A S interstitial defect (S_i) in IrO2 in #136 (most stable site, S takes a site of O and pushes that atom out, S next to 1 O, host O displaced off the lattice sites) was studied in r²SCAN, where its shortest S-O distance equals 1.55 Å and its distance of S from the nearest ideal O site (a vacated one) equals 0.23 Å.

S migration by the interstitial mechanism in RuO2 in P42/mnm (at the highest saddle for diffusion in three dimensions, S next to 3 O, host Ru displaced off the lattice sites) was studied in r²SCAN (remark: run without spin, though r2SCAN would give the crystal moments), where its shortest S-O distance equals 1.55 Å, its distance of S from the nearest ideal Ru site (a vacated one) equals 0.86 Å and its length of S's hop equals 1.01 Å.